NiF4 (nickel tetrafluoride) [P-1], F-site O (3-fold site), 1/28 substitution by DFT-LDA -> total magnetic moment per cell 15 Bohr magnetons, largest single-site spin moment (m_max) 1.731 Bohr magnetons
AsS2 [P2_1], As-site vanadium (site 3 of 4), 1/8 substitution by r2SCAN+rVV10 -> total magnetic moment per cell 2 Bohr magnetons, largest single-site spin moment (m_max) 1.774 Bohr magnetons
Fe15Ni [Pm-3m], neutral Fe vacancy (site 1 of 4), cell size N_atoms = 32 by r2SCAN+rVV10 (remark: doubtful) -> total magnetic moment per cell 79.49 Bohr magnetons
GaAl2N3 [P31m], neutral Al vacancy (site 2 of 2), cell size N_atoms = 36 by GGA-PBEsol (remark: doubtful: two programs disagree under PBEsol) -> total magnetic moment per cell 3 Bohr magnetons
Rb2MnF5 [P4/mmm], Mn-site Mg, 1/4 substitution by r2SCAN meta-GGA (remark: doubtful: the moment doesn't fit the electron count, so bands are partly filled on this k-mesh) -> total magnetic moment per cell 3.37 Bohr magnetons, largest single-site spin moment (m_max) 3.399 Bohr magnetons
CdCrF6 [R-3], Ag substituting for Cd, 1 in 4 by LDA+U -> total magnetic moment per cell 7 Bohr magnetons, largest single-site spin moment (m_max) 1.909 Bohr magnetons
rocksalt lead(II) selenide, Pb-site Te, 1/16 substitution by GGA-PBEsol (remark: doubtful) -> total magnetic moment per cell 0.250 Bohr magnetons, largest single-site spin moment (m_max) 0.090 Bohr magnetons
tetragonal yttrium oxychloride [P4/nmm], neutral interstitial Li atom, cell size N_atoms = 24 by r2SCAN+rVV10 -> total magnetic moment per cell 1 Bohr magnetons, largest single-site spin moment (m_max) 0.106 Bohr magnetons
SrSiO3 [Pm-3m], Gd substituting for Sr, 1 in 8 by DD-PBE0 (remark: doubtful) -> total magnetic moment per cell 7 Bohr magnetons, largest single-site spin moment (m_max) 6.980 Bohr magnetons
Al4CN2O [I-42m], neutral N vacancy, cell size N_atoms = 40 by DFT-LDA (remark: doubtful) -> total magnetic moment per cell 0.250 Bohr magnetons, largest single-site spin moment (m_max) 0.043 Bohr magnetons
Na2Li2IrO4 [C2/m], neutral O vacancy (4-fold site), 27-atom cell by GGA-PBEsol -> total magnetic moment per cell 3 Bohr magnetons, largest single-site spin moment (m_max) 0.553 Bohr magnetons
CrRuFeGe [R3m], neutral Ru vacancy, cell size N_atoms = 32 by GGA-PBEsol (remark: doubtful: the moment doesn't fit the electron count, so bands are partly filled on this k-mesh) -> total magnetic moment per cell 0.612 Bohr magnetons, largest single-site spin moment (m_max) 2.003 Bohr magnetons